Simulation summary

L11 CuPt [R-3m]
functional: r2SCAN meta-GGA
remark: doubtful
density of states within about 0.2 eV of the Fermi level: 0.388 states/eV per atom

ordered AlP<sub>0.25</sub>As<sub>0.75</sub> [Amm2], (001) biaxial strain, ε = +2.25%
functional: HSE06 hybrid DFT
calculated smallest direct gap: 1.905 eV

ordered CdSe<sub>0.5</sub>Te<sub>0.5</sub> [R3m], (0001) biaxial strain, ε = -2.4%
functional: bond-order (force field)
volume: 30 Å³/atom

Pb5SeTe4 [C2/m]
functional: PET-OMat-S (machine-learned potential)
volume: 34 Å³/atom

B<sub>2</sub>FePt [Amm2], using the FeNiB<sub>2</sub> cell parameters
functional: DFT-LDA
density of states within about 0.2 eV of the Fermi level: 0.512 states/eV per atom
mean Fermi velocity: 2.748 10⁵ m/s
spin polarisation near the Fermi level: -12.55 %
largest spin moment on one atom: 0.151 μB

CCrInN [P4/mmm]
functional: rSCAN
remark: doubtful: it includes the strain energy of another functional's geometry
energy of formation: 0.6 eV/atom

BaCa<sub>2</sub>O<sub>9</sub>Sn<sub>3</sub> [P4/mmm]
functional: GGA-PBEsol
density: 5.950 g/cm³
mean distance to the nearest neighbour: 2.186 Å
lattice constant a: 4.058 Å
lattice constant c: 12.16 Å
mean distance from the Ca site to its 12 nearest neighbours: 2.845 Å

Pt<sub>4</sub>S<sub>3</sub>Se<sub>4</sub>Te [Pm], (001) biaxial strain, ε = -1%
functional: GGA-PBE
remark: doubtful: the gap is so narrow that the bands may be crossed or inverted
calculated smallest direct gap: 0.252 eV